DFT results

Within HSE06 on r2SCAN geometries, an O atom (bonded to 1 Ga and 2 Zn; to 1 In, 1 Ga and 2 Zn without the defect; 3.04 Å from the defect) at an O vacancy holding one H (charge -1; as H on metal; the missing O was bonded to 1 In, 1 Ga and 2 Zn; nearest metals Zn at 1.9 Å, Zn at 2.0 Å, Ga at 2.0 Å, In at 2.2 Å and Zn at 2.8 Å) in amorphous oxide with a metal composition of In:Ga:Zn = 1:3:6 (remark: such values missed their lab check; a learned potential made the glass; it may ionize in a larger cell; metals trap two of the electrons, and in HSE06 such forms are almost never as stable as charge +1) is found to have a ¹⁷O C_Q of 5.26 MHz.
Within DFT-HSE06, a Re_Al center in YAG (Y₃Al₅O₁₂) (No. 230) (site 16a, first coordination shell 6 × O, average site–O distance 1.92 Å) (remark: spin-orbit coupling matters here, and is left out; less sure for a partly filled d or f shell; the host's gap may be too narrow) is found to have a transition level ε(3+/2+) measured from the VBM of 1.38 eV, a transition level ε(3+/2+) measured down from the CBM of 4.90 eV, a transition level ε(2+/+) measured from the VBM of 2.14 eV, a transition level ε(2+/+) measured down from the CBM of 4.14 eV, a transition level ε(+/0) measured from the VBM of 4.93 eV and a donor ionization energy (+/0) of 1.35 eV.